DFT results

* tin sesquiselenide (#166): PBEsol+D3(BJ) volume per atom 24.0 A^3/atom
* Cu2 Ga3 In3 P4 S4 (#23): PET-OMAD-S (machine-learned potential) volume per atom 21.0 A^3/atom
* Ba4 Bi5 Sn2 (#10): PBEsol volume per atom 36.5 A^3/atom
* Br1 Te2 Th1 Tl1 (#11): PET-OMat-S (machine-learned potential) volume per atom 41.2 A^3/atom